First-principles data

r2SCAN+U shifted to the HSE06 gap run on In3VF6 (Pnnm) finished: refractive index at 589 nm for light polarized along a = 1.93, refractive index along the b axis at 589 nm = 2.22, refractive index for 589 nm light polarised parallel to the c-axis = 3.31
r2SCAN+rVV10 shifted to the HSE06 gap run on Eu(H2SO4)2(HSO4)2 (P-1) finished: refractive index n for 589 nm light polarised at 53° to the c axis = 1.52, principal refractive index at 589 nm (22° from b) = 1.56, refractive index n for 589 nm light polarised at 39° to the c axis = 1.57
r2SCAN+rVV10 shifted to the HSE06 gap run on C10H13N3O (P-1) finished: refractive index n for 589 nm light polarised at 37° to the c axis = 1.55, principal refractive index at 589 nm (26° from b) = 1.73, n (λ = 589 nm, E at 35° to a) = 1.93
r2SCAN shifted to the HSE06 gap run on Zn2InTeO6 (C2/c) finished: n (λ = 589 nm, E at 28° to a) = 1.24, refractive index along the b axis at 589 nm = 1.75, refractive index n for 589 nm light polarised at 37° to the c axis = 2.05